First-principles data

Q: What does DFT-HSE06 give for tetragonal ordered Si0.5Ge0.5 in P-4m2?
A: The theoretical maximum bandgap in the neighbourhood of the Fermi energy is 0.994 eV and the theoretical E_gap (HOMO-LUMO) is 0.994 eV.
As measured, Si0.5Ge0.5 (alloy, amorphous) has an optical gap of 1.45 eV (film, hydrogenated a-Si,Ge:H, about 50 at.% Ge, glow discharge, Tauc plot).

Q: What does DFT-PBEsol give for nickel substituting for silicon (site 1 of 2) in 9R perovskite BaSiO3 (8.33% Ni doping) (remark: doubtful)?
A: The theoretical maximum bandgap in the neighbourhood of the Fermi energy is 2.044 eV.

Q: What does DD-RSH-CAM give for BSeS in P-1?
A: The theoretical maximum bandgap in the neighbourhood of the Fermi energy is 3.362 eV and the theoretical E_gap (HOMO-LUMO) is 3.362 eV.

Q: What does HSE06+D3(BJ) give for neutral lithium in an interstitial position in triclinic AlBr4 (aluminum bromide) in P-1 (30-atom supercell) (remark: doubtful)?
A: The theoretical maximum bandgap in the neighbourhood of the Fermi energy is 1.990 eV.

Q: What does HSE12s give for a neutral N interstitial in ScIn6GaN8 in Pm (32-atom cell)?
A: The theoretical maximum bandgap in the neighbourhood of the Fermi energy is 0.967 eV, the theoretical E_gap (HOMO-LUMO) is 0.967 eV, the net spin magnetization integrated over the cell is 1 Bohr magnetons and the max. atomic spin moment m_s is 0.324 Bohr magnetons.

Task: estimate the r2SCAN+rVV10 result for Al4CO4 in Cmc21.
Answer: theoretical maximum bandgap in the neighbourhood of the Fermi energy 4.257 eV and theoretical E_gap (HOMO-LUMO) 4.257 eV

Q: What does DFT-PBEsol give for monoclinic Hf2Sn2S5Se3 in Pm?
A: The theoretical maximum bandgap in the neighbourhood of the Fermi energy is 0.466 eV and the theoretical E_gap (HOMO-LUMO) is 0.466 eV.

Task: estimate the r2SCAN+rVV10 result for vanadium substituting for silicon in orthorhombic Ba2SiO4 (1 out of 4).
Answer: theoretical maximum bandgap in the neighbourhood of the Fermi energy 3.256 eV and theoretical E_gap (HOMO-LUMO) 0.647 eV

Q: What does DD-r2SCANH give for a neutral vacant cadmium site (site 1 of 4) in monoclinic ordered CdSe0.25Te0.75 in Pc (32-atom supercell)?
A: The theoretical maximum bandgap in the neighbourhood of the Fermi energy is 1.391 eV and the max. atomic spin moment m_s is 0.194 Bohr magnetons.

Q: What does DFT-r2SCAN give for a neutral Hg vacancy (site 3 of 3) in CdHg3ZnS5 in Cm (30-atom cell)?
A: The theoretical maximum bandgap in the neighbourhood of the Fermi energy is 0.604 eV and the theoretical E_gap (HOMO-LUMO) is 0.000 eV.

Q: What does MVS give for tetragonal CdTe (cadmium telluride) in P42/mnm?
A: The theoretical maximum bandgap in the neighbourhood of the Fermi energy is 2.438 eV and the theoretical E_gap (HOMO-LUMO) is 2.438 eV.
In experiments on CdTe (phase not stated), the band gap is 1.44 eV (298 K, one of two phases listed, phase not identified).

Task: estimate the DFT-r2SCAN result for germanium substituting for tin in monoclinic Tl2Sn2S3 (thallium tin sulfide) in C2/c (1 out of 8).
Answer: theoretical maximum bandgap in the neighbourhood of the Fermi energy 1.037 eV and theoretical E_gap (HOMO-LUMO) 1.037 eV

Task: estimate the DFT-HSE06 result for Se substituting for Bi (site 2 of 2) in SrBi2O4 in C2/m (1 in 8) (remark: doubtful: a missing or small moment may come from starting with too little spin, or none).
Answer: theoretical maximum bandgap in the neighbourhood of the Fermi energy 3.045 eV and theoretical E_gap (HOMO-LUMO) 0.000 eV

Task: estimate the HSE12s result for tetragonal Tl2SeI4 in I4/mmm.
Answer: theoretical maximum bandgap in the neighbourhood of the Fermi energy 1.943 eV and theoretical E_gap (HOMO-LUMO) 1.943 eV

Task: estimate the DFT-PBEsol result for orthorhombic Sr2CuF6 (strontium copper fluoride) in Cmce.
Answer: theoretical maximum bandgap in the neighbourhood of the Fermi energy 3.086 eV and theoretical E_gap (HOMO-LUMO) 1.366 eV

Q: What does DD-RSH-CAM give for a neutral Br vacancy (5-fold site) in K4GaBr5 in I4 (30-atom cell)?
A: The theoretical maximum bandgap in the neighbourhood of the Fermi energy is 2.984 eV, the theoretical E_gap (HOMO-LUMO) is 2.453 eV, the net spin magnetization integrated over the cell is 1 Bohr magnetons and the max. atomic spin moment m_s is 0.350 Bohr magnetons.

Q: What does DFT-HSE06 give for Cu substituting for V in MgV2O5 in Cmcm (1 in 12) (remark: doubtful)?
A: The theoretical maximum bandgap in the neighbourhood of the Fermi energy is 1.151 eV.

Q: What does DFT-HSE06 give for a neutral vacant chlorine site in trigonal KNiIrCl6 (potassium nickel iridium chloride) in P312 (27-atom supercell) (remark: doubtful)?
A: The theoretical maximum bandgap in the neighbourhood of the Fermi energy is 1.780 eV, the theoretical E_gap (HOMO-LUMO) is 1.780 eV, the net spin magnetization integrated over the cell is 5 Bohr magnetons and the max. atomic spin moment m_s is 1.648 Bohr magnetons.

Q: What does DFT-r2SCAN give for rhombohedral Mg4Zn3O7 (magnesium zinc oxide) in R3?
A: The theoretical maximum bandgap in the neighbourhood of the Fermi energy is 3.284 eV and the theoretical E_gap (HOMO-LUMO) is 3.284 eV.

Q: What does DFT-HSE06 give for cadmium substituting for copper in rhombohedral AgCuF6 (silver copper fluoride) in R-3 (1 out of 4)?
A: The theoretical maximum bandgap in the neighbourhood of the Fermi energy is 1.010 eV, the theoretical E_gap (HOMO-LUMO) is 0.000 eV, the net spin magnetization integrated over the cell is 1 Bohr magnetons and the max. atomic spin moment m_s is 1.238 Bohr magnetons.

Task: estimate the DFT-HSE06 result for Cu substituting for Mn in Rb2MnSe2 in Ibam (1 in 6) (remark: not the ground state).
Answer: theoretical maximum bandgap in the neighbourhood of the Fermi energy 1.928 eV, theoretical E_gap (HOMO-LUMO) 0.587 eV, net spin magnetization integrated over the cell 24 Bohr magnetons and max. atomic spin moment m_s 4.517 Bohr magnetons

Task: estimate the HSEsol result for a neutral vacant strontium site in tetragonal Sr2ZrTiO6 (strontium zirconium titanium oxide) in I4/m (30-atom supercell) (remark: doubtful: the moment doesn't fit the electron count, so bands are partly filled on this k-mesh).
Answer: theoretical maximum bandgap in the neighbourhood of the Fermi energy 3.591 eV, theoretical E_gap (HOMO-LUMO) 0.000 eV, net spin magnetization integrated over the cell 0.998 Bohr magnetons and max. atomic spin moment m_s 0.106 Bohr magnetons

Q: What does B3PW91 give for mercury substituting for aluminum (site 2 of 4) in kyanite (Al2SiO5) (1 out of 8)?
A: The theoretical maximum bandgap in the neighbourhood of the Fermi energy is 3.914 eV, the theoretical E_gap (HOMO-LUMO) is 1.664 eV, the net spin magnetization integrated over the cell is 1 Bohr magnetons and the max. atomic spin moment m_s is 0.307 Bohr magnetons.
Experiment gives undoped Al2SiO5 (kyanite, P-1) a band gap of 9.4 eV (300 K, normal-incidence specular reflectance).

Task: estimate the DFT-HSE06 result for neutral antisite calcium on the antimony sublattice (site 2 of 4) in triclinic CaSb2S4 in P1 (28-atom supercell).
Answer: theoretical maximum bandgap in the neighbourhood of the Fermi energy 1.730 eV and theoretical E_gap (HOMO-LUMO) 0.000 eV